Calculated properties

Crystal; Symmetry; System; Theory; Remark; Change in rigid work of separation per V atom relative to the pure crystal [eV]; Maximum traction under rigid separation (estimated at the r2SCAN peak-traction opening) [GPa]; Relative change in peak traction compared with the pure crystal, estimated at the r2SCAN peak opening [%]
Al; Fm-3m; cleavage through a sheet of V on Al sites in the (111) plane, 3.63 V per nm² or 1 per 4 primitive cells of the plane, neutral cell, cut between atomic planes 2.30 Å apart; r²SCAN+rVV10 on r²SCAN geometries; not checked against measurements; 0.42; 15.7; 12.3
copper; Fm-3m; cleavage along a (111) plane doped with V at Cu sites, 4.52 V per nm² or 1 per 4 primitive cells of the plane, neutral cell, cut between atomic planes 2.06 Å apart; RPBE on rescaled r²SCAN geometries; not checked against measurements; 0.28; 18.4; 5.9